Computed values

Al3As2Sb (#44), (010) face, 12.4 Å thin film / HSEsol / theoretical minimum vertical band gap 1.698 eV
PtZrSi2 (#31), (100) face, 8.1 Å thin film / WC / electronic DOS in a window of about ±0.2 eV centered on the Fermi energy 0.376 states/eV per atom